- pristine W(110) after an uptake of 3.5 H atoms nm⁻², recoil ejection of H from the surface, 3.352 eV primary knock-on atom H in the topmost position, 3 H–W bonds to the slab, directed along the normal toward vacuum, 0.85 nm² cell, 0 K, one simulation: r2SCAN molecular dynamics kinetic energy of the H along the normal (at 2.18 fs) 2.81 eV, kinetic energy of the H along the normal (at 4.72 fs) 1.76 eV, kinetic energy of the H along the normal (at 8.14 fs) 0.78 eV, kinetic energy of the H along the normal (at 12.28 fs) 0.39 eV, kinetic energy of the H along the normal (at 20.51 fs) 0.17 eV
- α-cristobalite SiO2(101) with 4.9 Si-H per nm², recoil ejection of H from the surface, kick along the outward normal to the H atom, which has 1 H-Si bond to the surface and is outermost, 1.63 nm² cell at 0 K, one trajectory after a recoil of 4.518 eV: r2SCAN molecular dynamics kinetic energy of the H along the normal (at 1.93 fs) 3.25 eV, kinetic energy of the H along the normal (at 4.42 fs) 1.54 eV, kinetic energy of the H along the normal (at 8.16 fs) 0.65 eV, kinetic energy of the H along the normal (at 13.55 fs) 0.31 eV
- surface obtained by adding 1.7 HF units per nm² to clean Si(100) with p(2×2) dimer buckling, recoil ejection of H from the surface, single trajectory, H bonded to 1 surface Si atom and 0.07 Å lower than the highest atom, given 3.681 eV of kinetic energy along the outward normal, 1.18 nm² supercell, T = 0 K: r2SCAN molecular dynamics kinetic energy of the H along the normal (at 2.14 fs) 2.57 eV, kinetic energy of the H along the normal (at 4.97 fs) 1.15 eV, kinetic energy of the H along the normal (at 9.24 fs) 0.50 eV, kinetic energy of the H along the normal (at 15.36 fs) 0.24 eV